Q: What does DFT (PBEsol) give for I atom adsorption on the (100) surface of Cu [Fm-3m] (unreconstructed vicinal (9 -1 1) surface, steps along [011], terrace width 11.4 Å, one I per 7.6 Å of step length, I at a step site, bound to 2 step-edge Cu) (remark: not checked against measurements; on a coarse k-mesh; may be a saddle)?
A: The relative energy (lowest-energy step site set to zero) is 0.17 eV.